Simulation summary

insertion reaction GeH4 + GeH2 → GeH3GeH3 in the gas phase by ωB97X-D3(BJ) => Hirshfeld charge of the reaction-site Ge atom in the product 0.18 e